Computed values

When Si: silicon with 1 Pt and 1 H added, structure 35ec79 is calculated with PBEsol, the energy from the start is -0.04 eV. When HfO2: the (−111) surface of monoclinic HfO2 with 1 N and 3 H added, and 2 O removed, structure 37db09 is calculated with PBEsol, the energy from the start is -1.51 eV. We ran DFT-r2SCAN on InAs: InAs with 4 As added, in charge state +1, structure 863adc and found that its energy from the start is -0.88 eV. When Al2O3: α-Al2O3 with 1 Al, 1 F and 2 N added, and 3 O removed, in charge state +2, structure 3cfcc1 is calculated with DFT-r2SCAN, the energy from the start is -0.30 eV.